[MACE-MPA-0 (machine-learned potential)] cubic LaB₆ [Pm-3m, No. 221], at 4 GPa (remark: without LO-TO splitting): top zone-centre optical mode = 1279 cm-1 [observed: LaB6 (Pm-3m) at ambient pressure: highest zone-centre phonon = 1256 cm⁻¹ (single crystal, A1g mode, highest of the Raman-active modes, Raman scattering)]